{"formula": "tetragonal KRb₂TeF", "sg": "P4/mmm", "xc": "r²SCAN", "remark": "without LO-TO splitting", "highest zone-center phonon frequency [cm⁻¹]": 206}
{"formula": "CuScSe2", "sg": "P4/mmm", "xc": "GGA-PBEsol", "formation energy [eV per atom]": -0.95}
{"formula": "tetragonal ZrAuAl₂", "sg": "P4/mmm", "case": "using the ZrAuGa₂ cell parameters", "xc": "HSE", "theoretical band gap [eV]": 0.00}
{"formula": "Y3ScIr4", "sg": "P4/mmm", "xc": "GGA-PBEsol", "formation energy [eV per atom]": -0.79}
{"formula": "tetragonal MgZnGeSe₄", "sg": "I4̄", "xc": "PET-MAD-S 1.6 (machine-learned potential)", "lowest optical phonon at the zone centre (negative if imaginary) [cm⁻¹]": 72.86}
{"formula": "Zn3CdIn2P2N8", "sg": "P1", "xc": "r2SCAN+D4", "theoretical band gap [eV]": 1.43}
{"formula": "half-Heusler ScPtSn", "xc": "HSE", "remark": "doubtful: it includes the strain energy of another functional's geometry", "formation energy [eV per atom]": -1.17}
{"formula": "monoclinic Na₂YBiSe₄", "sg": "P2/m", "xc": "B3PW91", "theoretical smallest direct gap [eV]": 2.852}
{"formula": "tetragonal Ba₂PtH₄", "sg": "I4/mmm", "case": "using the Sr₂PtH₄ cell parameters", "xc": "HSE", "theoretical band gap [eV]": 2.47}
{"formula": "monoclinic Ti₄RuIrSi₄", "sg": "C2/m", "xc": "PET-MAD-S 1.6 (machine-learned potential)", "transverse speed of sound in a polycrystal [km/s]": 3.345, "elastic Debye temperature [K]": 454.6}
{"formula": "hexagonal AgYZn₄", "sg": "P6/mmm", "xc": "r²SCAN", "resistivity at 300 K [μΩ cm]": 19.6}
{"formula": "rhombohedral La₂YScO₆", "sg": "R3", "xc": "HISS", "hole mass (harmonic mean over directions) [m_e]": 1.437, "shear modulus (Hill average) [GPa]": 54.73, "Young's modulus (Hill average) [GPa]": 145.2, "highest zone-centre vibration of the computed cell [cm⁻¹]": 600.2, "Poisson's ratio (Hill average)": 0.327, "longitudinal speed of sound in a polycrystal [km/s]": 6.159}
{"formula": "Pt2CuAl", "sg": "P4/mmm", "xc": "GGA-PBEsol", "resistivity from phonons at 300 K (in the basal plane) [μΩ cm]": 12.41, "resistivity from phonons at 300 K (along c) [μΩ cm]": 9.841, "electron-phonon coupling constant λ": 0.162, "electrons' mean free path at 300 K [nm]": 19.51}
{"formula": "orthorhombic TiPt₂", "sg": "Cmcm", "xc": "EAM (force field)", "lowest optical phonon at the zone centre (negative if imaginary) [cm⁻¹]": 58.52}
{"formula": "tetragonal Mg₃Zn₃S₄Se₂", "sg": "P4mm", "xc": "r²SCAN", "density [g/cm³]": 4.291, "mean distance to the nearest neighbour [Å]": 2.533, "lattice constant a [Å]": 3.718, "lattice constant c [Å]": 15.54, "mean distance from the Zn site to its 6 nearest neighbours [Å]": 2.600}
{"formula": "rhombohedral ordered AlAs₀.₂Sb₀.₈", "sg": "R3m", "xc": "mBEEF", "mean electron effective mass [electron masses]": 0.16}